bare Cu(100) substrate, ordered monolayer of the thiol C7H8S (R-SH → RS* + ½ H2, R = benzyl) by optB88-vdW on rev-vdW-DF2 geometries (remark: not checked against measurements; without the metal adatoms that real thiolates bind; a small difference, which magnifies errors) → energy change per molecule added on taking the packing density from 3.94 to 4.51 per nm² (negative if energy is released) -1.7 eV, energy change per molecule added on taking the packing density from 4.51 to 5.26 per nm² (negative if energy is released) -1.1 eV